Crystal	Symmetry	Method	Pressure coefficient of the band gap dE_g/dP [meV/GPa]	Calculated V(dE_g/dV) [eV]	Calculated dE_g^dir/d ln V [eV]	Volume scaling exponent of the magnetic moment	Hydrostatic bulk modulus [GPa]
MgVO5As	P212121, No. 19	DFT-r2SCAN	-17.6	1.07	1.10	0.22	61.0